First-principles data

B in +3% strained Si(001) in the presence of As (Δμ = −0.12 eV) was studied in r2SCAN, where its surface energy equals 0.642 J/m², its distance to a phase boundary equals 0.73 eV and its segregation energy equals 0.0625 eV.